r2SCAN+rVV10 predicts that atomic N adsorbed on hydroxylated monoclinic HfO2(001), with 7.6 bridging OH per nm² (coverage 0.95 per nm²) (remark: a bond of the surface opens) has an adsorption-induced deformation energy of the surface of 3.21 eV, an E$_{int}$ between the deformed adsorbate and surface of -4.80 eV, a ΔE$_c$,nl on adsorption (nonlocal dispersion term) of -0.13 eV, a zero-point energy change upon adsorption (ΔZPE) of 0.11 eV and a harmonic wavenumber of the highest-frequency adsorbate mode of 1198 cm⁻¹.
r2SCAN+rVV10 gives PH3 adsorbed on Ru(0001), with a quarter layer of O in hcp hollows (2×2) (coverage 0.99 per nm², intact) (remark: at best metastable, as a reacted form is lower in r2SCAN+rVV10) an adsorption-induced deformation energy of the surface of 0.04 eV, an E$_{def}$(adsorbate) of 0.08 eV, an E$_{int}$ between the deformed adsorbate and surface of -2.14 eV, a ΔE$_c$,nl on adsorption (nonlocal dispersion term) of -0.28 eV, a zero-point energy change upon adsorption (ΔZPE) of 0.11 eV and a harmonic wavenumber of the highest-frequency adsorbate mode of 2416 cm⁻¹.
r2SCAN+rVV10 gives SF4 adsorbed on bare Si(100), with buckled dimers (p(2×2)) (coverage 0.85 per nm², intact) (remark: at best metastable, as a reacted form is lower in r2SCAN+rVV10) an adsorption-induced deformation energy of the surface of 0.36 eV, an E$_{def}$(adsorbate) of 0.30 eV, an E$_{int}$ between the deformed adsorbate and surface of -1.48 eV, a ΔE$_c$,nl on adsorption (nonlocal dispersion term) of -0.23 eV, a zero-point energy change upon adsorption (ΔZPE) of 0.02 eV and a harmonic wavenumber of the highest-frequency adsorbate mode of 732 cm⁻¹.
r2SCAN+rVV10 gives HfCl4 adsorbed on hydroxylated α-Al2O3(1-102), with 4.1 terminal OH and 4.1 bridging OH per nm² (coverage 0.82 per nm², intact) (remark: a bond of the surface opens) an adsorption-induced deformation energy of the surface of 2.82 eV, an E$_{def}$(adsorbate) of 3.59 eV, an E$_{int}$ between the deformed adsorbate and surface of -9.82 eV, a ΔE$_c$,nl on adsorption (nonlocal dispersion term) of -0.72 eV, a zero-point energy change upon adsorption (ΔZPE) of 0.05 eV and a harmonic wavenumber of the highest-frequency adsorbate mode of 395 cm⁻¹.